Calculated properties

r²SCAN run on alpha-boron, -0.75% uniaxial strain along [11-20] finished: mean lateral strain ε_lat = 0.108 %
r²SCAN run on AlZnPdRh [P4mm], +3% uniaxial strain along [110] finished: mean lateral strain ε_lat = -0.801 %
r²SCAN run on Mg2SrP2 [P-3m1], +1.6% uniaxial strain along [0001] finished: mean lateral strain ε_lat = -0.283 %
HSE run on SnPbTe2 [R3m], -2.4% uniaxial strain along [1-100] finished: mean lateral strain ε_lat = 0.847 %
GGA-PBEsol run on Mg2LaHgP3 [P63/mmc], +2.4% uniaxial strain along [11-20] finished: mean lateral strain ε_lat = -0.674 %
r²SCAN run on TiSi3C4 [P3m1], +0.8% uniaxial strain along [0001] finished: mean lateral strain ε_lat = -0.112 %
r²SCAN run on Hf2YN3 [P-3m1], +1% uniaxial strain along [0001] finished: mean lateral strain ε_lat = -0.232 %
r²SCAN run on Sn2PbSi5 [P-42m], -0.75% uniaxial strain along [001] finished: mean lateral strain ε_lat = 0.227 %
r²SCAN+D3(BJ) run on tin disulfide [R-3m], +4.5% uniaxial strain along [1-100] finished: mean lateral strain ε_lat = -1.171 %
r²SCAN+D3(BJ) run on MoW3S5Se3 [P3m1], -0.8% uniaxial strain along [11-20] finished: mean lateral strain ε_lat = 0.146 %
r²SCAN run on AlBNP [P3m1], -3% uniaxial strain along [1-100] finished: mean lateral strain ε_lat = 0.506 %
r²SCAN run on InAuS2 [R-3m], +2% uniaxial strain along [0001] finished: mean lateral strain ε_lat = -0.873 %